First-principles data

Al3 Ge2 Ni1 Sr3 in P31m, neutral Ge vacancy defect (VGe), 27-atom cell, from the pure elements by MACE-MPA-0 (machine-learned potential) => formation energy 0.97 eV
corundum-type V2O3 in R-3c, (11-20) surface, 9.5 Å film by HISS => ionization energy 5.89 eV
Y2Te3 in Fddd, (001) surface, 19.3 Å film by WC => calculated smallest direct gap 0.838 eV
Al4 B1 In1 P6 in Cm by r²SCAN => calculated band gap 1.06 eV